{"compound": "aqueous [Bi(C6H6O7)(H2O)5]⁺", "system": "distorted dodecahedral, singlet, ligand bound by 1 alcohol OH and 2 carboxyl O, protonated at carboxyl O and coordinated alcohol O; ligand, in any protonation state: citrate", "method": "ωB97M-V/SMD//B3LYP-D4 with no outer waters", "IAO charge on Bi [e]": 1.80, "IAO-based charge of coordinated citrate [e]": -1.32, "⟨q_IAO⟩ of the H₂O ligands [e]": 0.11, "most positive H atomic charge (IAO) [e]": 0.436}